Calculated properties

amorphous In-Ga-Zn oxide (In:Ga:Zn = 1:1:2), Zn atom (bonded to 6 O; to 5 O without the defect; 2.54 Å from the defect) at interstitial H (charge -1; as a hydroxyl; nearest metals Zn at 2.5 Å, Zn at 2.5 Å, Zn at 2.7 Å, Ga at 2.8 Å and In at 3.1 Å) by LAK on r²SCAN geometries (remark: such values missed their lab check; a learned potential made the glass; it may ionize in a larger cell; metals trap two of the electrons, and in HSE06 such forms are almost never as stable as charge +1; includes a lasting rearrangement of the glass) → quadrupole coupling C_Q of ⁶⁷Zn -14.3 MHz
amorphous AlOF, ligand transfer F* + Zn(CH3)2 → CH3* + ZnF(CH3), which hands CH3 to a top Al atom (originally bonded to 4 F and 2 O), 1.39 nm² cell by rev-vdW-DF2//r²SCAN+rVV10 (remark: r2SCAN+rVV10 missed its lab check on barriers; a higher saddle may lie on the way; a lower path may exist; one site of one small amorphous model; the barrier may be largely the molecule's release from another site; the starting site has a lower form) → activation barrier (from the adsorbed state) 1.13 eV, transition-state energy (relative to the separated reactants) 0.73 eV, reverse barrier (from the adsorbed products) 0.82 eV
silicon solute at the Σ11[1-10](332) symmetrical tilt grain boundary in face-centered cubic copper, Cu substitutional site, 1.1 Å off the boundary plane, 1 solute/1.20 nm² by DFT (r2SCAN) (remark: this method missed its lab check) → segregation energy from a substitutional site in bulk Cu (negative if bound) -0.08 eV
a-In–Ga–Zn–O with cation ratio In:Ga:Zn = 1:4:1, O atom (bonded to 3 Ga; 3.80 Å from the defect) at an O vacancy (charge 0; the missing O was bonded to 1 In and 3 Ga; nearest metals Ga at 1.5 Å, Ga at 2.0 Å, Ga at 2.4 Å, In at 2.5 Å and Ga at 3.2 Å) by HSE06 on r²SCAN geometries (remark: such values missed their lab check; a learned potential made the glass) → quadrupole coupling C_Q of ¹⁷O 4.56 MHz
the gas-phase protolysis HfCl4 + CH3CH2OH → Hf(CH3CH2O)Cl3 + HCl by transition-state theory with Eckart tunneling on r²SCAN-D4//ωB97X-D3(BJ) (remark: the same calculation in ωB97M-V missed its lab check on rates) → log10 of the rate constant in cm³ molecule⁻¹ s⁻¹ (100 °C, high-pressure limit) -12.6, log10 of the rate constant in cm³ molecule⁻¹ s⁻¹ (200 °C, high-pressure limit) -12.9, log10 of the rate constant in cm³ molecule⁻¹ s⁻¹ (300 °C, high-pressure limit) -13.1, log10 of the rate constant in cm³ molecule⁻¹ s⁻¹ (400 °C, high-pressure limit) -13.2
near-interface Si vacancy in SiO<sub>2</sub>/Si<sub>0.75</sub>Ge<sub>0.25</sub>(110) with the Si<sub>0.75</sub>Ge<sub>0.25</sub> strained to match Si, 0.8 Å from interface 2 on the Si<sub>0.75</sub>Ge<sub>0.25</sub> side, 1×O + 3×Si neighbours, ε<sub>F</sub> at the Si<sub>0.75</sub>Ge<sub>0.25</sub> VBM, vs. Si by hybrid DFT (HSE06) (remark: one site in one model; includes a wider rearrangement of the stack; its rebonding leaves an atom further out short of a bond; not checked against measurements) → formation energy (charge +1) 3.23 eV
luzonite Ga3AlAs4 (space group P-43m), Se on As's site, an ordered alloy, with the pure elements as reservoirs by rev-vdW-DF2 with HSE06 band edges (remark: not checked against measurements) → formation energy with Fermi level in mid gap -0.12 eV, most stable charge with Fermi level in mid gap 1 e
periclase (magnesia), lithium-lithium pair (Li<sub>Mg</sub>–Li<sub>Mg</sub>), charge 0, spin 1, about D2h symmetry, nucleus: Mg with 6 O at 2.04 to 2.12 Å, 2.1 Å from the atom with the most spin, mean of 4 alike by DD-PBE0 on HSE06 geometries (remark: HSE06, which gave the structure, may spread the hole too far; the isotropic part lacks core polarization) → isotropic ²⁵Mg hyperfine coupling a 1.99 MHz, axial ²⁵Mg hyperfine coupling b (A∥ = a + 2b) -0.34 MHz
Si–O bond-breaking reaction of H<sub>3</sub>PO<sub>4</sub> with the gallium silicate cluster Si(OH)<sub>3</sub>-OGa(OH)<sub>2</sub>(H<sub>2</sub>O) in water, microsolvated by 3 extra waters, 1 mol/L etchant, associative route by ωB97M-V/SMD//B3LYP-D4 (remark: this method missed its lab check; includes the metal's uptake of water; the metal may hold too few waters; forms with a further bridge, which can be much lower, were left out) → electronic energy of the first transition state relative to the separated reactants (Si-O forms) -54.3 kJ/mol, electronic energy of the intermediate relative to the separated reactants (adduct) -73.4 kJ/mol
hafnon (hafnium orthosilicate), fluorine-silicon pair (F<sub>O</sub>–Si<sub>Hf</sub>), charge +2, spin 1/2, about C1 symmetry, nucleus: Si with 4 O at 1.57 to 1.67 Å, 1.67 Å from the atom with the most spin by hybrid DFT (HSE06) (remark: the isotropic part lacks core polarization) → isotropic ²⁹Si hyperfine coupling a 28.4 MHz, axial ²⁹Si hyperfine coupling b (A∥ = a + 2b) -0.74 MHz
Co_2/IrO<sub>2</sub>(110) (clean surface), minimum-energy configuration found, non-reacted with the surface by r²SCAN+rVV10 (remark: this method missed its lab check; the thin slab distorts) → binding energy per atom against free atoms (positive if bound) 4.33 eV
a-In–Ga–Zn–O with cation ratio In:Ga:Zn = 10:1:1, O atom (bonded to 4 In; 3.82 Å from the defect) at an O vacancy holding one H (charge +1; as H on metal; the missing O was bonded to 2 In and 1 Ga; nearest metals Ga at 2.0 Å, In at 2.3 Å, In at 2.7 Å, Zn at 3.7 Å and Ga at 3.8 Å) by LAK on r²SCAN geometries (remark: such values missed their lab check; a learned potential made the glass) → quadrupole coupling C_Q of ¹⁷O -2.45 MHz